Computed values

rev-vdW-DF2 run on MoO2(acac)2 adsorbed on Mo(110) precovered with 1.1 acac per nm², 1.75 nm² cell, acac: acetylacetonate (remark: the program warned about an electronic state; the search may have missed a lower arrangement of the layer) finished: shortest bond from adsorbate Mo to surface Mo = 2.48 Å, shortest interfacial C–Mo bond, adsorbate C to surface Mo = 2.20 Å, shortest interfacial O–Mo bond, adsorbate O to surface Mo = 2.09 Å, maximum C–C bond distance in the adsorbate = 1.51 Å, longest C–O bond in the adsorbed species = 1.43 Å, longest Mo–O bond in the adsorbed species = 2.19 Å